| Formula | Space group | Theory | Remark | Heat of formation [eV per atom] |
|---|---|---|---|---|
| Fe10SnPb | C2/m, monoclinic | MACE-MPA-0 (machine-learned potential) | - | 0.17 |
| ordered MoS0.5Se1.5 | Pm, monoclinic | revTPSS | doubtful: it includes the strain energy of another functional's geometry | -0.63 |
| TiSi2-type titanium digermanide | - | HSE06 | doubtful: it includes the strain energy of another functional's geometry | -0.44 |
| Cs2TlSb | P21/m, monoclinic | r²SCAN | - | -0.48 |
| MgCu2SiSSe3 | Cm | PET-OMat-S+D3(BJ) (machine-learned potential) | - | -0.56 |
| Zr4ZnSb | P4/mcc, tetragonal | PET-MAD-S 1.6 (machine-learned potential) | - | -0.43 |
| Sc2SiSe | R-3m, rhombohedral | LDA | doubtful: it includes the strain energy of another functional's geometry | -1.23 |
| TaWMo | I4mm, tetragonal | MS-PBEl | doubtful: it includes the strain energy of another functional's geometry | -0.15 |
| MnNi3Te2Se2 | Cmm2, orthorhombic | MACE-MPA-0 (machine-learned potential) | - | -0.26 |
| NaSbSeS | P2/m, monoclinic | PBEsol | - | -0.65 |
| IrGaGe2 | Cmcm, orthorhombic | SevenNet-0 (machine-learned potential) | - | -0.28 |
| ScAgTe2O8 | Cmmm, orthorhombic | MACE-MPA-0+D3(BJ) (machine-learned potential) | - | -1.52 |
| ZrOTe | P4/nmm, tetragonal | r2SCAN+rVV10 | - | -2.41 |
| BaLa2Zn3 | P4/mmm, tetragonal | PBEsol | - | -0.22 |
| InAl2NP2 | I-4m2 | r²SCAN | - | -0.59 |
| Al2TeSe4 | I4/m, tetragonal | MS-B86bl | - | -0.62 |
| InSnSe3 | P-31m, trigonal | LDA | doubtful: it includes the strain energy of another functional's geometry | -0.33 |
| La2Cd3Ga2 | C2/m, monoclinic | HSE06 | - | -0.49 |
| KAg3ZrS4 | P-43m | MACE-MPA-0+D3(BJ) (machine-learned potential) | - | -0.78 |
| Zr2Ti3Si4 | P21/c, monoclinic | r2SCAN+SOC | doubtful: it includes the strain energy of another functional's geometry | -0.97 |
| CsKNa2Mg4Bi4 | I4mm | PBEsol | - | -0.44 |
| IrGaAl4 | I41/amd, tetragonal | vdW-DF-cx | doubtful: it includes the strain energy of another functional's geometry | -0.38 |
| AgS2TaO7 | Cmcm, orthorhombic | rev-vdW-DF2 | - | -1.66 |
| MgHf5Ir6 | Immm, orthorhombic | r²SCAN | - | -0.94 |
| BaSrHfS4 | Cmmm | LDA | doubtful: it includes the strain energy of another functional's geometry | -2.02 |
| Cu2ZrS3 | C2/m, monoclinic | LDA | doubtful: it includes the strain energy of another functional's geometry | -0.97 |
| CaLa4Au5 | P4/mmm, tetragonal | LDA | doubtful: it includes the strain energy of another functional's geometry | -0.72 |
| Zr3ScCo8Al4 | Pm-3m, cubic | r²SCAN | - | -0.41 |
| CaSnZn2O4 | Pmm2, orthorhombic | HSE06 | - | -1.71 |
| CsScHgF6 | P312, trigonal | WC | doubtful: it includes the strain energy of another functional's geometry | -2.85 |
| Mg3La3Pt2Pd | P-62m, hexagonal | PBEsol | - | -0.79 |
| LaAg2Zn | R-3m, rhombohedral | OFR2 | doubtful: it includes the strain energy of another functional's geometry | -0.23 |